amorphous InGaZnO4 of low density (5.24 g/cm³), O vacancy (charge +1; the missing O was bonded to 2 In and 1 Ga; nearest metals In at 1.9 Å, In at 2.0 Å, Ga at 2.1 Å, Ga at 2.9 Å and In at 3.5 Å) | HSE06 on r²SCAN geometries (remark: not checked against measurements; a learned potential made the glass; this form is never the stable one in HSE06) | standard deviation of the whole ESR pattern from In, Ga and H hyperfine splittings 289.4 mT | standard deviation of the whole ESR pattern from In, Ga and H hyperfine splittings (without the nucleus that adds most) 114.6 mT | participation ratio of the spin (as a share of a cell of about 170 atoms) 0.049